Simulation summary

InGaZnO4 (amorphous), O atom (bonded to 1 In, 1 Ga and 1 Zn; to 2 In and 1 Zn without the defect; 2.55 Å from the defect) at interstitial H (charge -1; as H on metal; nearest metals In at 1.8 Å, In at 2.0 Å, Ga at 2.7 Å, Zn at 2.7 Å and Zn at 3.0 Å) by r2SCAN (remark: such values missed their lab check; a learned potential made the glass; usually not the lowest form at this charge; includes a lasting rearrangement of the glass) -> quadrupole coupling C_Q of ¹⁷O 2.15 MHz, field-gradient asymmetry η 0.57